{"compound": "4H-SiC", "space_group": "P63mc", "system": "P on Si's site next to a vacancy of Si, 4H polytype, charge -2, spin 1/2, on the hexagonal site of Si and the quasi-cubic site of Si, about C1 symmetry, nucleus: C with 3 Si at 1.83 Å, with the most spin", "method": "DD-PBE0 on HSE06 geometries", "isotropic ¹³C hyperfine coupling a [MHz]": 100, "axial ¹³C hyperfine coupling b (A∥ = a + 2b) [MHz]": 53.4, "net spin on the atom (in its Voronoi cell) [electrons]": 0.604}